DFT results

| Formula | Space group | Case | Theory | Remark | Overall reaction energy per atom removed [eV] |
|---|---|---|---|---|---|
| clean α-Al2O3(0001) surface | - | reaction Al* + 3 HCl(g) + 2 PMe3(g) → Al vacancy holding 3 H + AlCl3(PMe3)2(g) at a top Al atom (originally bonded to 3 O), periodic surface cell, 1.37 nm² in area | RPBE//r²SCAN+rVV10 | not checked against measurements | -2.77 |
| ZrF4 (bulk) | C2/c | etch reaction ZrF4(s) + 3 HI(g) → ZrFI3(g) + 3 HF(g) | HSE06-D3(BJ)//r²SCAN+rVV10 | only r2SCAN+rVV10 has a lab check's verdict | 2.90 |
| five-coordinate site of α-AlF3(01-12) | - | reaction Al* + 3 F* + 2 NH3(g) → Al vacancy + AlF3(NH3)2(g) at a top Al atom (originally bonded to 5 F), periodic surface cell, 1.92 nm² in area | ωB97M-V//r²SCAN+rVV10 | not checked against measurements | 2.75 |